Relaxed structures from a DFT study of Na on Zn's site at the Zn core of the 30° Shockley partial in ZnTe (F-43m)

They can include metastable forms and reference structures, such as a clean host or a free molecule. Learned potentials proposed many of the starting structures, and made any amorphous part.

The defect in the perfect supercell (NaTe288Zn287, charge -1), relaxed in r2SCAN:
576
Lattice="22.469 -21.184 0 22.469 21.184 0 0 0 17.2967" pbc="T T T"
Te 22.467 -18.536 0.001
Zn 24.962 -17.656 0.002
Te 17.474 -14.998 0.002
Te 24.958 -15.009 0.002
Zn 19.971 -14.12 0.001
Zn 27.455 -14.127 0.002
Te 12.481 -11.47 0
Te 19.968 -11.473 0.001
Te 27.448 -11.482 0.003
Zn 14.978 -10.589 0
Zn 22.465 -10.593 0.001
Zn 29.949 -10.595 -0.001
Te 29.895 -7.95 0.026
Te 14.977 -7.941 0
Te 22.459 -7.945 0.001
Zn 9.987 -7.058 0
Zn 17.474 -7.06 0
Zn 24.957 -7.064 0.001
Te 9.987 -4.411 0
Te 17.476 -4.413 0
Te 24.966 -4.415 0
Te 32.463 -4.419 0.002
Zn 4.991 -3.53 0
Zn 12.483 -3.528 0
Zn 19.974 -3.533 0
Zn 27.469 -3.536 -0.001
Te 4.992 -0.883 0.001
Te 12.483 -0.882 0
Te 19.976 -0.887 0
Te 27.465 -0.885 -0.001
Te 42.444 -0.882 0
Te 34.935 -0.821 0.026
Zn 7.488 0 0.001
Zn 14.981 0.002 0
Zn 22.473 -0.002 -0.001
Zn 37.447 0.009 -0.001
Te 7.489 2.645 0.001
Te 14.981 2.647 0
Te 22.472 2.645 -0.001
Te 29.96 2.648 -0.001
Te 37.448 2.663 0.003
Zn 9.987 3.531 0.002
Zn 17.48 3.528 -0.002
Zn 24.968 3.529 -0.002
Zn 32.453 3.54 0
Zn 39.944 3.537 0.001
Te 9.986 6.173 0
Te 17.48 6.169 -0.002
Te 32.453 6.189 0
Zn 12.484 7.074 0
Zn 19.972 7.064 -0.001
Zn 27.463 7.061 -0.001
Zn 34.95 7.066 0
Te 27.464 9.71 -0.001
Zn 15.009 10.573 0.044
Zn 22.466 10.593 -0.001
Zn 29.957 10.596 -0.001
Te 22.478 13.24 -0.002
Te 29.962 13.243 -0.001
Zn 17.501 14.1 0.044
Zn 24.968 14.122 -0.002
Te 24.967 16.771 0
Zn 19.959 17.647 0
Zn 22.466 21.182 0.002
Te 15.085 13.163 0.157
Zn 38.689 -3.545 2.149
Zn 11.244 10.602 2.149
Zn 21.216 -17.656 2.163
Te 21.215 -15.007 2.163
Te 28.71 -15.005 2.163
Zn 16.226 -14.119 2.164
Zn 23.712 -14.126 2.164
Te 16.225 -11.47 2.163
Te 23.708 -11.478 2.165
Te 31.209 -11.473 2.159
Zn 11.234 -10.589 2.162
Zn 18.721 -10.591 2.163
Zn 26.206 -10.596 2.165
Te 11.235 -7.941 2.161
Te 18.719 -7.943 2.163
Te 26.184 -7.948 2.173
Te 33.706 -7.938 2.153
Zn 13.73 -7.058 2.162
Zn 21.216 -7.063 2.163
Zn 28.676 -7.063 2.18
Zn 36.232 -7.085 2.183
Te 6.242 -4.411 2.162
Te 13.731 -4.411 2.162
Te 21.222 -4.416 2.162
Te 28.707 -4.413 2.166
Te 36.194 -4.419 2.153
Zn 8.737 -3.528 2.162
Zn 16.228 -3.529 2.162
Zn 23.72 -3.533 2.162
Zn 31.215 -3.538 2.151
Te 1.251 -0.881 2.164
Te 8.738 -0.882 2.163
Te 16.229 -0.883 2.162
Te 23.72 -0.885 2.161
Te 31.204 -0.881 2.166
Te 38.693 -0.886 2.159
Zn 3.744 0.002 2.163
Zn 11.235 0.001 2.163
Zn 18.727 -0.004 2.161
Zn 26.218 -0.003 2.16
Zn 33.691 0.032 2.181
Zn 41.187 -0.005 2.159
Te 3.745 2.649 2.163
Te 11.235 2.646 2.164
Te 18.729 2.641 2.16
Te 26.216 2.646 2.16
Te 41.19 2.647 2.162
Te 33.695 2.677 2.172
Zn 6.242 3.533 2.162
Zn 13.732 3.531 2.163
Zn 21.223 3.529 2.16
Zn 28.713 3.529 2.161
Zn 36.199 3.538 2.164
Te 13.734 6.173 2.162
Te 21.225 6.175 2.159
Te 28.712 6.178 2.16
Te 36.198 6.188 2.164
Zn 16.242 7.03 2.177
Zn 8.741 7.067 2.159
Zn 23.719 7.061 2.16
Zn 31.205 7.066 2.162
Te 16.253 9.659 2.192
Te 23.722 9.708 2.159
Te 31.207 9.715 2.161
Zn 18.73 10.588 2.167
Zn 26.215 10.593 2.161
Te 18.78 13.233 2.192
Te 26.221 13.241 2.16
Zn 21.254 14.121 2.177
Zn 28.713 14.126 2.161
Te 21.226 16.771 2.162
Zn 23.717 17.654 2.163
Te 22.467 -18.537 4.325
Zn 24.963 -17.654 4.325
Te 17.472 -15.006 4.325
Te 24.964 -15.006 4.325
Zn 19.968 -14.124 4.325
Zn 27.462 -14.121 4.324
Te 12.481 -11.469 4.325
Te 19.966 -11.476 4.326
Te 27.461 -11.475 4.325
Zn 14.977 -10.589 4.325
Zn 22.463 -10.594 4.327
Zn 29.963 -10.59 4.321
Te 14.976 -7.941 4.324
Te 22.455 -7.946 4.329
Te 29.955 -7.943 4.325
Zn 9.989 -7.057 4.323
Zn 17.471 -7.059 4.324
Zn 24.95 -7.062 4.333
Zn 32.463 -7.068 4.312
Te 9.987 -4.41 4.324
Te 17.475 -4.413 4.324
Te 24.963 -4.413 4.326
Te 32.456 -4.415 4.322
Te 39.943 -4.418 4.32
Zn 4.994 -3.528 4.325
Zn 12.483 -3.528 4.324
Zn 19.974 -3.534 4.323
Zn 27.464 -3.531 4.325
Zn 34.959 -3.537 4.312
Te 4.995 -0.88 4.325
Te 12.484 -0.882 4.325
Te 19.976 -0.889 4.322
Te 27.46 -0.882 4.325
Te 34.948 -0.88 4.324
Te 42.439 -0.885 4.323
Zn 7.49 0.004 4.325
Zn 14.981 0 4.325
Zn 22.472 -0.003 4.322
Zn 29.959 -0.002 4.325
Zn 37.446 -0.006 4.321
Te 14.982 2.644 4.325
Te 22.473 2.644 4.321
Te 29.957 2.65 4.326
Te 37.445 2.648 4.324
Te 7.491 2.65 4.325
Zn 9.988 3.536 4.324
Zn 17.484 3.513 4.329
Zn 24.969 3.528 4.321
Zn 32.449 3.545 4.332
Zn 39.941 3.528 4.324
Te 9.989 6.181 4.324
Te 17.491 6.153 4.335
Te 24.97 6.176 4.321
Te 32.45 6.192 4.328
Zn 12.489 7.067 4.322
Zn 19.981 7.055 4.326
Zn 27.464 7.061 4.322
Zn 34.949 7.066 4.326
Te 12.486 9.711 4.32
Te 19.987 9.699 4.327
Te 27.466 9.709 4.321
Zn 14.99 10.587 4.324
Zn 22.477 10.588 4.326
Zn 29.958 10.597 4.322
Te 22.498 13.236 4.335
Te 29.964 13.244 4.322
Zn 17.483 14.114 4.324
Zn 24.984 14.123 4.329
Te 24.971 16.772 4.325
Zn 19.967 17.646 4.322
Zn 22.464 21.181 4.324
Te 14.99 13.232 4.356
Zn 21.216 -17.655 6.486
Te 21.218 -15.006 6.487
Te 28.711 -15.004 6.487
Zn 16.223 -14.123 6.486
Zn 23.715 -14.123 6.487
Te 16.223 -11.474 6.487
Te 23.715 -11.475 6.487
Te 31.21 -11.472 6.486
Zn 11.233 -10.587 6.486
Zn 18.719 -10.592 6.487
Zn 26.214 -10.592 6.487
Te 11.235 -7.939 6.486
Te 18.714 -7.944 6.487
Te 26.208 -7.944 6.487
Te 33.701 -7.942 6.486
Zn 13.73 -7.058 6.487
Zn 21.208 -7.061 6.487
Zn 28.713 -7.064 6.486
Zn 36.203 -7.064 6.485
Te 6.246 -4.41 6.486
Te 13.731 -4.412 6.487
Te 21.218 -4.415 6.487
Te 28.711 -4.414 6.486
Te 36.196 -4.412 6.486
Zn 8.74 -3.526 6.487
Zn 16.228 -3.531 6.487
Zn 23.716 -3.531 6.486
Zn 31.215 -3.537 6.486
Zn 38.695 -3.541 6.486
Te 1.248 -0.883 6.486
Te 8.74 -0.88 6.487
Te 16.229 -0.886 6.487
Te 23.716 -0.883 6.486
Te 31.206 -0.884 6.486
Te 38.694 -0.886 6.486
Zn 3.742 0.001 6.486
Zn 11.236 0.005 6.487
Zn 18.73 -0.014 6.486
Zn 26.213 0 6.486
Zn 33.705 -0.002 6.486
Zn 41.188 -0.005 6.486
Te 3.744 2.649 6.486
Te 18.735 2.628 6.486
Te 26.213 2.648 6.486
Te 41.19 2.646 6.486
Te 11.237 2.65 6.487
Te 33.699 2.652 6.486
Zn 6.241 3.533 6.487
Zn 13.735 3.534 6.487
Zn 21.228 3.523 6.486
Zn 28.709 3.531 6.486
Zn 36.197 3.529 6.486
Te 13.735 6.178 6.486
Te 21.233 6.168 6.485
Te 28.71 6.181 6.486
Te 36.196 6.18 6.486
Zn 8.741 7.066 6.487
Zn 16.236 7.054 6.486
Zn 23.725 7.056 6.485
Zn 31.201 7.073 6.486
Te 16.238 9.696 6.485
Te 23.731 9.703 6.485
Te 31.205 9.719 6.486
Zn 11.244 10.596 6.486
Zn 18.732 10.588 6.485
Zn 26.222 10.591 6.486
Te 18.74 13.235 6.485
Te 26.235 13.239 6.486
Zn 21.23 14.119 6.486
Zn 28.724 14.127 6.486
Te 21.222 16.769 6.486
Zn 23.716 17.651 6.486
Te 22.467 -18.537 8.648
Zn 24.963 -17.654 8.648
Te 17.471 -15.006 8.648
Te 24.964 -15.006 8.648
Zn 19.968 -14.124 8.648
Zn 27.462 -14.121 8.649
Te 12.48 -11.469 8.648
Te 19.966 -11.476 8.648
Te 27.461 -11.475 8.649
Zn 14.977 -10.589 8.648
Zn 22.463 -10.594 8.646
Te 14.976 -7.941 8.649
Te 22.455 -7.946 8.645
Te 29.955 -7.943 8.647
Zn 9.989 -7.057 8.65
Zn 17.471 -7.06 8.65
Zn 24.95 -7.062 8.64
Te 9.987 -4.41 8.649
Te 17.475 -4.413 8.649
Te 24.963 -4.413 8.646
Te 32.456 -4.415 8.65
Zn 4.994 -3.527 8.648
Zn 12.483 -3.528 8.649
Zn 27.464 -3.531 8.647
Te 4.995 -0.88 8.648
Te 12.484 -0.882 8.648
Te 27.46 -0.882 8.646
Te 34.948 -0.88 8.647
Te 42.439 -0.885 8.649
Zn 7.49 0.004 8.648
Zn 14.981 0 8.648
Zn 29.959 -0.002 8.647
Te 14.982 2.644 8.648
Te 29.957 2.65 8.646
Te 37.445 2.648 8.648
Te 7.491 2.65 8.648
Zn 9.988 3.536 8.649
Zn 17.484 3.513 8.643
Zn 24.968 3.528 8.65
Zn 32.449 3.545 8.64
Zn 39.941 3.528 8.648
Te 9.989 6.181 8.65
Te 17.491 6.152 8.637
Te 32.45 6.192 8.644
Zn 19.981 7.055 8.644
Zn 27.464 7.061 8.649
Zn 34.949 7.066 8.646
Te 19.987 9.699 8.642
Zn 14.99 10.587 8.646
Zn 22.478 10.588 8.644
Zn 29.958 10.597 8.65
Te 14.99 13.232 8.614
Te 22.499 13.236 8.636
Zn 17.484 14.114 8.646
Zn 24.984 14.123 8.643
Te 24.971 16.772 8.648
Zn 22.464 21.181 8.648
Zn 29.963 -10.59 8.651
Zn 32.464 -7.069 8.66
Te 39.943 -4.418 8.651
Zn 19.974 -3.534 8.65
Zn 34.96 -3.538 8.66
Te 19.976 -0.889 8.651
Zn 22.472 -0.003 8.65
Zn 37.446 -0.006 8.651
Te 22.473 2.644 8.65
Te 24.97 6.176 8.65
Zn 12.489 7.067 8.651
Te 12.486 9.711 8.651
Te 27.466 9.709 8.65
Te 29.964 13.244 8.651
Zn 19.968 17.646 8.65
Zn 21.216 -17.656 10.81
Te 21.215 -15.007 10.809
Te 28.711 -15.005 10.811
Zn 16.225 -14.119 10.809
Zn 23.712 -14.126 10.809
Te 16.224 -11.47 10.81
Te 23.708 -11.478 10.808
Te 31.209 -11.473 10.813
Zn 11.233 -10.588 10.811
Zn 18.721 -10.591 10.81
Zn 26.206 -10.596 10.808
Te 11.235 -7.941 10.812
Te 18.719 -7.943 10.81
Te 26.184 -7.948 10.8
Te 33.707 -7.938 10.819
Zn 13.73 -7.058 10.812
Zn 21.216 -7.063 10.81
Zn 28.676 -7.063 10.792
Zn 36.233 -7.085 10.787
Te 6.243 -4.411 10.811
Te 13.731 -4.411 10.811
Te 21.221 -4.416 10.811
Te 28.707 -4.413 10.806
Te 36.194 -4.42 10.82
Zn 8.737 -3.528 10.811
Zn 16.228 -3.529 10.812
Zn 23.72 -3.533 10.811
Zn 31.216 -3.538 10.821
Zn 38.689 -3.544 10.823
Te 1.251 -0.881 10.809
Te 8.738 -0.882 10.81
Te 16.229 -0.883 10.811
Te 23.72 -0.885 10.811
Te 31.204 -0.882 10.806
Te 38.693 -0.886 10.813
Zn 3.745 0.002 10.81
Zn 11.235 0.001 10.81
Zn 18.727 -0.004 10.812
Zn 26.218 -0.003 10.812
Zn 33.691 0.032 10.791
Zn 41.187 -0.006 10.813
Te 3.745 2.649 10.81
Te 11.235 2.645 10.81
Te 18.729 2.64 10.812
Te 26.216 2.646 10.811
Te 41.19 2.647 10.81
Te 33.695 2.676 10.8
Zn 6.242 3.533 10.811
Zn 13.732 3.531 10.81
Zn 21.223 3.529 10.811
Zn 28.713 3.529 10.81
Zn 36.199 3.538 10.808
Te 13.734 6.172 10.811
Te 21.225 6.175 10.811
Te 28.712 6.179 10.811
Te 36.198 6.188 10.808
Zn 16.242 7.029 10.794
Zn 8.741 7.067 10.814
Zn 23.719 7.061 10.811
Zn 31.205 7.067 10.81
Te 16.253 9.658 10.778
Te 23.722 9.708 10.811
Te 31.206 9.715 10.811
Zn 11.244 10.602 10.823
Zn 18.73 10.588 10.802
Zn 26.215 10.593 10.811
Te 18.781 13.233 10.778
Te 26.221 13.241 10.812
Zn 21.255 14.121 10.794
Zn 28.713 14.126 10.812
Te 21.227 16.771 10.81
Zn 23.717 17.654 10.81
Te 15.087 13.163 12.812
Te 29.895 -7.95 12.946
Te 34.935 -0.821 12.945
Zn 15.009 10.573 12.927
Zn 17.503 14.099 12.927
Te 22.467 -18.536 12.972
Zn 24.962 -17.656 12.971
Te 17.474 -14.998 12.971
Te 24.958 -15.009 12.971
Zn 19.971 -14.12 12.972
Zn 27.455 -14.127 12.971
Te 12.481 -11.47 12.973
Te 19.967 -11.472 12.972
Te 27.447 -11.481 12.97
Zn 14.978 -10.589 12.972
Zn 22.465 -10.593 12.972
Zn 29.949 -10.595 12.974
Te 14.977 -7.941 12.973
Te 22.459 -7.946 12.972
Zn 9.987 -7.058 12.973
Zn 17.473 -7.06 12.973
Zn 24.957 -7.064 12.972
Zn 32.397 -7.084 12.974
Te 9.987 -4.411 12.973
Te 17.476 -4.413 12.973
Te 24.966 -4.415 12.972
Te 32.463 -4.42 12.97
Te 39.945 -4.419 12.98
Zn 4.991 -3.53 12.972
Zn 12.483 -3.528 12.973
Zn 19.974 -3.533 12.973
Zn 27.469 -3.537 12.973
Zn 34.953 -3.468 12.974
Te 4.992 -0.883 12.972
Te 12.483 -0.882 12.973
Te 19.976 -0.887 12.973
Te 27.465 -0.885 12.972
Te 42.445 -0.882 12.972
Zn 7.488 0 12.972
Zn 14.981 0.002 12.973
Zn 22.473 -0.002 12.973
Zn 29.966 -0.004 12.973
Zn 37.447 0.01 12.973
Te 7.489 2.645 12.972
Te 14.981 2.647 12.973
Te 22.472 2.645 12.973
Te 29.96 2.648 12.972
Te 37.448 2.663 12.97
Zn 9.987 3.531 12.972
Zn 17.48 3.528 12.974
Zn 24.968 3.529 12.973
Zn 32.453 3.54 12.972
Zn 39.944 3.537 12.971
Te 9.986 6.173 12.973
Te 17.48 6.169 12.973
Te 24.968 6.177 12.973
Te 32.453 6.189 12.972
Zn 12.484 7.074 12.972
Zn 19.972 7.064 12.972
Zn 27.463 7.062 12.972
Zn 34.95 7.066 12.972
Te 12.488 9.71 12.98
Te 19.974 9.709 12.973
Te 27.464 9.71 12.973
Zn 22.466 10.593 12.972
Zn 29.957 10.596 12.973
Te 22.479 13.24 12.973
Te 29.962 13.243 12.973
Zn 24.968 14.122 12.974
Te 24.967 16.771 12.973
Zn 19.959 17.647 12.972
Zn 22.467 21.182 12.97
Zn 21.228 -17.642 15.135
Te 21.221 -14.996 15.135
Te 28.688 -15.027 15.135
Zn 16.226 -14.12 15.134
Zn 23.718 -14.12 15.135
Te 16.225 -11.471 15.135
Te 23.711 -11.474 15.135
Te 31.16 -11.525 15.135
Zn 11.233 -10.588 15.134
Zn 18.721 -10.591 15.135
Zn 26.209 -10.593 15.135
Zn 33.647 -10.613 15.134
Te 33.484 -8.023 15.134
Te 11.235 -7.94 15.135
Te 18.719 -7.943 15.135
Te 26.197 -7.946 15.135
Zn 13.73 -7.058 15.135
Zn 21.216 -7.062 15.135
Zn 28.701 -7.068 15.134
Na 36.18 -7.049 15.132
Te 6.242 -4.411 15.135
Te 13.731 -4.411 15.135
Te 21.221 -4.415 15.135
Te 28.714 -4.417 15.134
Te 36.2 -4.184 15.134
Zn 8.737 -3.528 15.135
Zn 16.228 -3.529 15.135
Zn 23.72 -3.534 15.135
Zn 31.224 -3.543 15.134
Zn 38.696 -3.471 15.134
Te 1.245 -0.886 15.135
Te 8.738 -0.881 15.135
Te 16.229 -0.883 15.135
Te 23.72 -0.885 15.134
Te 31.211 -0.886 15.134
Te 38.727 -0.822 15.134
Zn 3.738 -0.007 15.135
Zn 11.235 0.003 15.135
Zn 18.727 -0.003 15.135
Zn 26.219 -0.003 15.134
Zn 33.705 0.011 15.134
Zn 41.215 0.03 15.134
Te 3.736 2.639 15.135
Te 11.235 2.648 15.135
Te 18.729 2.641 15.134
Te 26.216 2.646 15.134
Te 33.699 2.665 15.134
Te 41.203 2.674 15.135
Zn 6.231 3.516 15.135
Zn 13.732 3.537 15.135
Zn 21.223 3.531 15.134
Zn 28.713 3.53 15.134
Zn 36.199 3.537 15.134
Te 13.733 6.179 15.135
Te 21.223 6.177 15.134
Te 28.711 6.179 15.134
Te 36.198 6.187 15.134
Zn 8.715 7.029 15.135
Zn 16.231 7.071 15.134
Zn 23.717 7.062 15.134
Zn 31.205 7.067 15.134
Te 16.224 9.706 15.134
Te 23.719 9.709 15.134
Te 31.206 9.715 15.134
Zn 18.712 10.6 15.133
Zn 26.213 10.592 15.134
Te 18.725 13.244 15.134
Te 26.221 13.24 15.134
Zn 21.211 14.116 15.134
Zn 28.712 14.126 15.135
Te 21.219 16.768 15.134
Zn 23.71 17.648 15.134
Zn 32.398 -7.084 17.295
Te 39.944 -4.419 17.288
Zn 34.953 -3.469 17.294
Zn 29.966 -0.004 17.295
Te 24.968 6.177 17.295
Te 12.488 9.71 17.288
Te 19.973 9.708 17.294
